Computed values

Si-doped Pbcn HfO₂ (6.25 cat.% Si), film constrained in plane to the (111) net of the polar phase, biaxially strained by +3%, own lowest-energy orientation, alloy modeled by one Hf₃₀Si₂O₆₄ SQS by r2SCAN+rVV10 (remark: not checked against measurements) => shortest pseudocubic lattice parameter 4.959 angstrom, intermediate edge length of the pseudocubic cell 5.141 angstrom, longest pseudocubic axis 5.551 angstrom
zinc-doped HfO₂, monoclinic P21/c polymorph, 9.38% cation-site substitution, 4.69% of O sites vacant as compensation, relaxed lattice parameters and positions (zero stress), one Hf₂₉Zn₃O₆₁ SQS, no configurational averaging by HSE06 (remark: not checked against measurements) => shortest pseudocubic lattice parameter 5.135 angstrom, intermediate edge length of the pseudocubic cell 5.138 angstrom, longest pseudocubic axis 5.294 angstrom
HfO₂ in the orthorhombic Pbcn structure, εxx = εyy = +3% referred to the polar phase's (011) plane, this phase's own lowest-energy orientation by LDA (remark: not checked against measurements) => shortest pseudocubic lattice parameter 4.767 angstrom, intermediate edge length of the pseudocubic cell 5.338 angstrom, longest pseudocubic axis 5.605 angstrom
antipolar orthorhombic (Pbca) Hf₀.₅Zr₀.₅O₂ co-doped with 6.25 cat.% Ga and 6.25 cat.% Ta, relaxed lattice parameters and positions (zero stress), one Hf₁₄Zr₁₄Ga₂Ta₂O₆₄ SQS, no configurational averaging by r2SCAN+rVV10 (remark: not checked against measurements) => shortest pseudocubic lattice parameter 4.986 angstrom, intermediate edge length of the pseudocubic cell 5.045 angstrom, longest pseudocubic axis 5.213 angstrom
Ge-doped polar orthorhombic Hf₀.₅Zr₀.₅O₂ (Pca2₁) with Ge on 6.25% of cation sites, film constrained in plane to the (111) net of the polar phase, biaxially strained by +1%, own lowest-energy orientation, alloy modeled by one Hf₁₅Zr₁₅Ge₂O₆₄ SQS by r2SCAN+rVV10 (remark: not checked against measurements) => shortest pseudocubic lattice parameter 5.029 angstrom, intermediate edge length of the pseudocubic cell 5.059 angstrom, longest pseudocubic axis 5.309 angstrom
tetragonal P42/nmc Hf₀.₅Zr₀.₅O₂ with Gd substituting 6.25% of the cation sites and charge-compensating vacancies on 1.56% of the O sites, film constrained in plane to the (001) net of the polar phase, biaxially strained by -2%, own lowest-energy orientation, alloy modeled by one Hf₁₅Zr₁₅Gd₂O₆₃ SQS by PBEsol (remark: not checked against measurements) => shortest pseudocubic lattice parameter 4.951 angstrom, intermediate edge length of the pseudocubic cell 5.154 angstrom, longest pseudocubic axis 5.186 angstrom
P42/nmc Hf₀.₅Zr₀.₅O₂ containing 6.25 cation% La, 3.12 cation% Ce and compensating vacancies on 1.56% of O sites, relaxed lattice parameters and positions (zero stress), one Zr₁₅Hf₁₄La₂CeO₆₃ SQS, no configurational averaging by HSE06 (remark: not checked against measurements) => shortest pseudocubic lattice parameter 5.119 angstrom, intermediate edge length of the pseudocubic cell 5.128 angstrom, longest pseudocubic axis 5.202 angstrom
tetragonal P42/nmc Hf₀.₅Zr₀.₅O₂ with Mg substituting 9.38% of the cation sites and charge-compensating vacancies on 4.69% of the O sites, relaxed lattice parameters and positions (zero stress), one Zr₁₅Hf₁₄Mg₃O₆₁ SQS, no configurational averaging by LDA (remark: not checked against measurements) => shortest pseudocubic lattice parameter 5.013 angstrom, intermediate edge length of the pseudocubic cell 5.015 angstrom, longest pseudocubic axis 5.051 angstrom
tetragonal P42/nmc ZrO₂ with Sc substituting 6.25% of the cation sites and charge-compensating vacancies on 1.56% of the O sites, film constrained in plane to the (111) net of the polar phase, biaxially strained by 0%, own lowest-energy orientation, alloy modeled by one Zr₃₀Sc₂O₆₃ SQS by r2SCAN (remark: not checked against measurements) => shortest pseudocubic lattice parameter 5.092 angstrom, intermediate edge length of the pseudocubic cell 5.096 angstrom, longest pseudocubic axis 5.209 angstrom
barium-doped ZrO₂, monoclinic P21/c polymorph, 3.12% cation-site substitution, 1.56% of O sites vacant as compensation, film constrained in plane to the (001) net of the polar phase, biaxially strained by +1%, own lowest-energy orientation, alloy modeled by one Zr₃₁BaO₆₃ SQS by LDA (remark: not checked against measurements) => shortest pseudocubic lattice parameter 5.067 angstrom, intermediate edge length of the pseudocubic cell 5.204 angstrom, longest pseudocubic axis 5.284 angstrom
antipolar Pbca phase of HfO₂ with 6.25% Ce substitution on the cation sublattice, relaxed lattice parameters and positions (zero stress), one Hf₃₀Ce₂O₆₄ SQS, no configurational averaging by PBEsol => shortest pseudocubic lattice parameter 5.022 angstrom, intermediate edge length of the pseudocubic cell 5.073 angstrom, longest pseudocubic axis 5.235 angstrom
tetragonal (P42/nmc) ZrO2 with Y on 3.12% of the cation sites and F on 1.56% of the anion sites, stress-free, one quasi-random Zr31YO63F cell by LDA (remark: not checked against measurements) => shortest pseudocubic lattice parameter 5.040 angstrom, intermediate edge length of the pseudocubic cell 5.041 angstrom, longest pseudocubic axis 5.118 angstrom
Ce-doped m-ZrO₂ (P21/c), 6.25 cat% Ce, film constrained in plane to the (001) net of the polar phase, biaxially strained by -2%, own lowest-energy orientation, alloy modeled by one Zr₃₀Ce₂O₆₄ SQS by r2SCAN (remark: not checked against measurements) => shortest pseudocubic lattice parameter 4.997 angstrom, intermediate edge length of the pseudocubic cell 5.199 angstrom, longest pseudocubic axis 5.431 angstrom
tetragonal (P42/nmc) HfO2 with Ba on 3.12% of the cation sites and compensating vacancies on 1.56% of the O sites, clamped to the polar phase's (001) plane at +2% biaxial strain, in its own lowest orientation, one quasi-random Hf31BaO63 cell by r2SCAN+rVV10 (remark: not checked against measurements; the tetragonal cell is distorted, and is tetragonal only on average) => shortest pseudocubic lattice parameter 5.043 angstrom, intermediate edge length of the pseudocubic cell 5.119 angstrom, longest pseudocubic axis 5.358 angstrom
orthorhombic antipolar Hf₀.₅Zr₀.₅O₂ (space group No. 61, Pbca) containing nickel on 9.38% of its cation sites and charge-balancing oxygen vacancies on 4.69% of its O sites, relaxed lattice parameters and positions (zero stress), one Zr₁₅Hf₁₄Ni₃O₆₁ SQS, no configurational averaging by PBEsol (remark: not checked against measurements; a structure wasn't relaxed in its final electronic state; an electronic state is unsure) => shortest pseudocubic lattice parameter 5.011 angstrom, intermediate edge length of the pseudocubic cell 5.075 angstrom, longest pseudocubic axis 5.183 angstrom
polar o-phase (Pca21) Hf₀.₅Zr₀.₅O₂ containing uncompensated O vacancies at a site concentration of 1.56%, film constrained in plane to the (001) net of the polar phase, biaxially strained by -2%, own lowest-energy orientation, alloy modeled by one Hf₁₆Zr₁₆O₆₃ SQS by r2SCAN (remark: not checked against measurements) => shortest pseudocubic lattice parameter 4.951 angstrom, intermediate edge length of the pseudocubic cell 5.158 angstrom, longest pseudocubic axis 5.280 angstrom
tetragonal P42/nmc Hf₀.₅Zr₀.₅O₂ with Pb substituting 9.38% of the cation sites and charge-compensating vacancies on 4.69% of the O sites, relaxed lattice parameters and positions (zero stress), one Zr₁₅Hf₁₄Pb₃O₆₁ SQS, no configurational averaging by LDA (remark: not checked against measurements; the tetragonal cell is distorted, and is tetragonal only on average) => shortest pseudocubic lattice parameter 5.060 angstrom, intermediate edge length of the pseudocubic cell 5.096 angstrom, longest pseudocubic axis 5.143 angstrom
Lu/Ta co-doped tetragonal HfO₂ (P42/nmc) with 12.5% Lu and 12.5% Ta on the cation sites, relaxed lattice parameters and positions (zero stress), one Hf₂₄Lu₄Ta₄O₆₄ SQS, no configurational averaging by PBEsol (remark: not checked against measurements) => shortest pseudocubic lattice parameter 5.066 angstrom, intermediate edge length of the pseudocubic cell 5.079 angstrom, longest pseudocubic axis 5.156 angstrom
P42/nmc ZrO₂ containing 12.5 cation% Al, 6.25 cation% Ti and compensating vacancies on 3.12% of O sites, relaxed lattice parameters and positions (zero stress), one Zr₂₆Al₄Ti₂O₆₂ SQS, no configurational averaging by LDA (remark: not checked against measurements) => shortest pseudocubic lattice parameter 4.989 angstrom, intermediate edge length of the pseudocubic cell 5.009 angstrom, longest pseudocubic axis 5.122 angstrom
monoclinic P21/c ZrO₂ co-doped with Y (6.25%) and Nb (6.25%) on the cation sublattice, relaxed lattice parameters and positions (zero stress), one Zr₂₈Y₂Nb₂O₆₄ SQS, no configurational averaging by PBEsol (remark: not checked against measurements) => shortest pseudocubic lattice parameter 5.134 angstrom, intermediate edge length of the pseudocubic cell 5.216 angstrom, longest pseudocubic axis 5.301 angstrom
aluminum-doped ZrO₂, monoclinic P21/c polymorph, 6.25% cation-site substitution, 1.56% of O sites vacant as compensation, film constrained in plane to the (001) net of the polar phase, biaxially strained by -3%, own lowest-energy orientation, alloy modeled by one Zr₃₀Al₂O₆₃ SQS by LDA (remark: not checked against measurements) => shortest pseudocubic lattice parameter 4.850 angstrom, intermediate edge length of the pseudocubic cell 5.034 angstrom, longest pseudocubic axis 5.364 angstrom
tellurium-doped tetragonal-phase ZrO₂ (P42/nmc), doping level 3.12% of cation sites, relaxed lattice parameters and positions (zero stress), one Zr₃₁TeO₆₄ SQS, no configurational averaging by r2SCAN (remark: not checked against measurements) => shortest pseudocubic lattice parameter 5.105 angstrom, intermediate edge length of the pseudocubic cell 5.105 angstrom, longest pseudocubic axis 5.241 angstrom
antipolar orthorhombic (Pbca) Hf₀.₅Zr₀.₅O₂ co-doped with 3.12 cat.% La and 3.12 cat.% Ta, relaxed lattice parameters and positions (zero stress), one Hf₁₅Zr₁₅LaTaO₆₄ SQS, no configurational averaging by r2SCAN (remark: not checked against measurements) => shortest pseudocubic lattice parameter 5.043 angstrom, intermediate edge length of the pseudocubic cell 5.097 angstrom, longest pseudocubic axis 5.259 angstrom
Zr-doped m-HfO₂ (P21/c), 75 cat% Zr, relaxed lattice parameters and positions (zero stress), one Zr₂₄Hf₈O₆₄ SQS, no configurational averaging by LDA => shortest pseudocubic lattice parameter 5.076 angstrom, intermediate edge length of the pseudocubic cell 5.171 angstrom, longest pseudocubic axis 5.234 angstrom